Computed values

Task: estimate the PBEsol result for CsOsF6 (space group R-3m) (+0.5% uniaxial strain along [1-100]) (remark: doubtful).
Answer: electron effective mass 4.94 m₀

Q: What does rev-vdW-DF2 give for F (space group Fmmm, #69) (at a pressure of 2 GPa)?
A: The electron effective mass is 1.29 m₀.

Task: estimate the rVV10 result for C$_{3}$H$_{5}$N$_{9}$ (space group P$\bar{1}$, #2) (+3% equibiaxial strain in (001)).
Answer: electron effective mass 2.45 m₀

Task: estimate the r2SCAN+D3(BJ)-ATM+SOC result for C$_{14}$H$_{24}$Ge$_{2}$ (space group C2/m, #12) (remark: doubtful).
Answer: electron effective mass 2.38 m₀